DFT results

Q: What does DD-RSH-CAM give for $\mathrm{Ir_{As}}$ in alpha-As$_2$Te$_3$ (No. 12) (4i Wyckoff site, 6 Te neighbours, mean distance 2.87 Å)?
A: The d$_{min}$(Ir–Te), q = 0 is 2.62 Å and the Ir displacement from the ideal lattice site, charge state 0 is 0.15 Å.